{"compound": "a-In–Ga–Zn–O with cation ratio In:Ga:Zn = 1:3:2", "system": "O atom (bonded to 2 Ga and 1 Zn; to 1 In, 2 Ga and 1 Zn without the defect; 2.36 Å from the defect) at an O vacancy holding two H (charge 0; as two H on metals; the missing O was bonded to 2 In, 1 Ga and 1 Zn; nearest metals In at 1.6 Å, Ga at 1.8 Å, Zn at 2.7 Å, In at 3.3 Å and Ga at 3.8 Å)", "method": "r2SCAN", "remark": "such values missed their lab check; a learned potential made the glass; the structure isn't a minimum in HSE06; includes a lasting rearrangement of the glass", "¹⁷O C_Q [MHz]": 4.46, "η_Q": 0.16}
{"compound": "a-InZnO (In:Zn = 1:1)", "system": "O atom (bonded to 1 In and 2 Zn; 3.22 Å from the defect) at an O vacancy (charge 0; the missing O was bonded to 2 In and 1 Zn; nearest metals In at 1.7 Å, Zn at 2.0 Å, In at 2.2 Å, In at 3.1 Å and Zn at 3.8 Å)", "method": "HSE06 on r2SCAN geometries", "remark": "such values missed their lab check; a learned potential made the glass", "¹⁷O C_Q [MHz]": 4.54}